{"compound": "RuHF₄* dissociation to RuF₄* + H* at the (0001) surface of ruthenium", "method": "r2SCAN+rVV10//rev-vdW-DF2", "remark": "the same calculation in rev-vdW-DF2 missed its lab check; further bonds break past the saddle", "Ea from the adsorbed reactant [eV]": 0.20}
{"compound": "the reaction CH3C(CH2)NCCH2* → CH3C(CH)NCCH2* + H* on Si-terminated CoSi2(111)", "method": "RPBE//rev-vdW-DF2", "Ea from the adsorbed reactant [eV]": 0.84, "ETS − E(gas-phase reactant) [eV]": -0.35}